First-principles data

Bi1 K1 Sr1 (P6_3/mmc)
functional: PBE with spin-orbit coupling
E_inv (PBE, < 0 if inverted): -0.34 eV